Computed values

3R-NbSe2, dilute solid solution of tungsten
functional: r²SCAN+rVV10
remark: it replaces Nb
ΔH_sol at saturation: 0.15 eV
volume difference relative to the pure host: -4.7 Å³ per solute atom
solute magnetic moment: -0.1 μ_B

cubic NbN, dilute F substitutional on N (F(N))
functional: r2SCAN
ΔH_sol at saturation: 1.40 eV
volume difference relative to the pure host: 7.5 Å³ per solute atom

layered perovskite Sr2IrO4, dilute solid solution of silicon
functional: r2SCAN
remark: it replaces Ir
ΔH_sol at saturation: 1.96 eV
volume difference relative to the pure host: -12.0 Å³ per solute atom

intermetallic TbAgPb [P6_3mc], dilute solid solution of manganese
functional: r2SCAN
remark: it replaces Ag; 4f moments left out
ΔH_sol at saturation: 0.35 eV
volume difference relative to the pure host: -1.5 Å³ per solute atom
solute magnetic moment: 4.1 μ_B

LaAsS [Pnma], dilute Mn solute
functional: r2SCAN
remark: it replaces La
ΔH_sol at saturation: 1.66 eV
volume difference relative to the pure host: -4.6 Å³ per solute atom
solute magnetic moment: 4.2 μ_B

Bi3Se4 (bismuth selenide) [R-3m], dilute solid solution of silicon
functional: r²SCAN+rVV10
remark: it replaces Se
ΔH_sol at saturation: 0.33 eV
volume difference relative to the pure host: -12.8 Å³ per solute atom

CaMg2Au [Cmcm], dilute V solute
functional: r2SCAN
remark: it replaces Mg
ΔH_sol at saturation: 1.32 eV
volume difference relative to the pure host: -5.5 Å³ per solute atom
solute magnetic moment: 2.8 μ_B

tetragonal SrRuO3 [I4/mcm], dilute solid solution of arsenic
functional: r2SCAN
remark: it replaces Ru
ΔH_sol at saturation: 2.04 eV
volume difference relative to the pure host: -4.2 Å³ per solute atom